{"compound": "monoclinic HfO2", "system": "H–C defect pair (H_i–C_O), 3-fold Hf-coordinated O site, mean distance 2.08 Å, total magnetic moment 0 μB for q = +1 and 1 μB for q = 0", "method": "HISS", "remark": "it has rearranged away from the named sites; a lower electronic state was found; one charge is never the lowest (negative U); the host also self-traps holes; such values missed their lab check", "vertical emission energy if radiative (hole capture at charge 0) [eV]": 1.18}